First-principles data

At the r2SCAN ΔSCF on r2SCAN+rVV10 geometries level, a surface Si atom (bonded to 4 Si, and to Cu of the adsorbate; 1.1 Å below the adsorbate-free surface's top heavy atom) beside the adsorbed product of the step Si-H* + Cu(acac)2 → Si-Cu(acac)* + Hacac on hydrogen-passivated Si(100)-2×1 surface with a single H on every dimer atom (surface concentration Γ = 0.85 nm⁻²) (remark: its lab check passed, but had no case like this; the product may have lower forms) shows a core-level Si 2p3/2 binding energy (from the vacuum level of the adsorbate-free surface, calibrated to one measured line) of 104.06 eV, a core-level Si 2p3/2 binding-energy shift (relative to the substrate's own line) of 0.22 eV, an initial-state part of the Si 2p3/2 shift (relative to the substrate's own line) of 0.20 eV and a final-state (screening) part of the Si 2p3/2 shift (relative to the substrate's own line) of 0.02 eV.